Q: What does LDA give for MoW2 [Cmme]?
A: The density of states within about 0.2 eV of the Fermi level is 0.545 states/eV per atom.

Task: estimate the PBEsol result for CoNiCuSn2 [P3m1] (-1% (11-20) biaxial strain).
Answer: density of states within about 0.2 eV of the Fermi level 0.561 states/eV per atom, energy relative to the unstrained cell 2.338 meV/atom and mean in-plane stress, positive in tension -2.500 GPa